Calculated properties

[GGA-PBE] ordered YIn₀.₅Ga₂.₅ (I4/mmm): theoretical density = 6.453 g/cm^3, ⟨d_NN⟩ = 3.065 angstrom, a-axis lattice constant = 6.214 angstrom, unit-cell parameter c = 8.547 angstrom, average distance from the Ga site to its 12 nearest neighbors = 3.079 angstrom
[GGA-PBEsol] Mn₂IrCu (C2/m): theoretical density = 12.29 g/cm^3, ⟨d_NN⟩ = 2.561 angstrom, a-axis lattice constant = 8.599 angstrom, unit-cell edge length b = 2.681 angstrom, unit-cell parameter c = 4.373 angstrom, ∠(a, c) of the conventional cell = 101.4 deg